Simulation summary

With r²SCAN, we obtain for orthorhombic CuIn$_2$Si$_2$N$_5$ (Cmc2$_1$) a calculated min. direct gap of 1.43 eV.

Calculations on trigonal FeInWO$_6$ (P312) with r2SCAN+U yield a calculated min. direct gap of 2.64 eV.

With r2SCAN+rVV10, we obtain for monoclinic La$_2$ZnZrO$_6$ (P2$_1$/c) a calculated min. direct gap of 4.29 eV.

With HSE, we obtain for CdI2-type silicon(IV) sulfide (P-3m1) a calculated min. direct gap of 2.85 eV.

Calculations on triclinic rhodium orthovanadate (P-1) with HSE yield a calculated min. direct gap of 1.36 eV.

Calculations on monoclinic Cd$_3$In$_4$Se$_9$ (C2) with HSE yield a calculated min. direct gap of 1.67 eV.

Calculations on monoclinic KSr$_2$Ti$_2$OsO$_9$ (P2$_1$/m) with r2SCAN+U yield a calculated min. direct gap of 1.04 eV.

With HSE, we obtain for triclinic Pr$_2$B$_4$O$_8$ICl (P-1) (remark: 4f levels left out) a calculated min. direct gap of 3.94 eV.